Simulation summary

- TaVIr2O8 in Immm: PBEsol+U net magnetic moment μ 0.08 μB/atom
- calcium platinum manganese silicide (CaPtMnSi₂) in I4̄m2: LDA net magnetic moment μ 0.15 μB/atom
- intermetallic CrSn₄ in Im3̄m: r2SCAN net magnetic moment μ 0.61 μB/atom
- intermetallic CaMnSn in P4/nmm: r2SCAN (remark: not the ground state) net magnetic moment μ 1.51 μB/atom
- hexagonal Mn₃Ge, uniaxial strain ∥ [0001]: -1.5%: HSE06 net magnetic moment μ 3.16 μB/atom; vs experimental value: unstrained Mn3Ge (D0_22, I4/mmm): saturation moment per atom = 0.23 μB (298 K, composition Mn3.4Ge)
- intermetallic FeIr₃ in P6₃/mmc: LDA (remark: not the ground state) net magnetic moment μ 0.66 μB/atom
- VHf₂S₃Te₃ in P3m1, keeping the Hf₂NbS₃Te₃ lattice: rVV10+SOC net magnetic moment μ 0.14 μB/atom
- MoCs₂OI₅ in I4mm: HSE06 (remark: not the ground state) net magnetic moment μ 0.11 μB/atom
- calcium cobalt phosphide (CaCo₂P₂) in I4/mmm: r²SCAN+rVV10 net magnetic moment μ 0.28 μB/atom
- manganese lead oxide (MnPbO₃) in R3̄: vdW-DF-cx net magnetic moment μ 0.00 μB/atom
- intermetallic MgNbCo₂ in P4/mmm: AM05 net magnetic moment μ 0.13 μB/atom
- gold chromium sulfide (AuCrS₂) in R3̄m, (101̄0)-plane biaxial strain: +1%: WC net magnetic moment μ 0.00 μB/atom